Simulation summary

| Formula | Symmetry | Functional | Result |
|---|---|---|---|
| cubic perovskite cesium strontium chloride | - | r²SCAN+rVV10 | net moment 0.00 μB per atom |
| MgZr2O5 | C2/c, #15 | DFT-r2SCAN | volume 11.9 Å³ per atom |
| β-As4S4 | C2/c | HSE06+D3 | net moment 0.00 μB per atom |
| MnGaB | Cmmm | PBEsol+DMFT at 600 K with a fixed double counting, paramagnetic | paramagnet's gap by DMFT 0.0 eV; mass enhancement by DMFT 2.18; electronic heat capacity coefficient γ by DMFT, per formula unit 12.7 mJ/(mol K²); largest instantaneous local moment along one axis by DMFT 2.12 μB; paramagnet's largest lasting local moment along one axis by DMFT 0.93 μB |
| perovskite calcium stannate | - | DFT-r2SCAN | net moment 0.00 μB per atom |
| Rb2MnF5 | P4/mmm, #123 | r²SCAN+U | volume 18.9 Å³ per atom |
| MnFeGa | Pnma | DFT-r2SCAN | density 7.57 g/cm³; energy above competing phases 13 meV/atom; cohesive energy 3.74 eV/atom; states at Fermi level 0.40 per eV per atom |
| Sc3MgCo8 | R3m, #160 | DFT-r2SCAN | net moment 0.83 μB per atom |